First-principles data

1. breakdown of Hf(HBr)NBr already adsorbed on Hf/N-terminated HfN(100) into HfNBr* and HBr*: rev-vdW-DF2 (remark: freeing the products takes more than this barrier; a reactant or product has no intact minimum; further bonds break past the saddle) TS Hf···Br distance (bond cleavage) 3.31 angstrom, ν_imag of the transition state (magnitude, slab frozen) 29 cm⁻¹, net Bader charge on the adsorbate in the activated complex -0.86 e, ZPE(TS) − ZPE(reactant state) 0.06 eV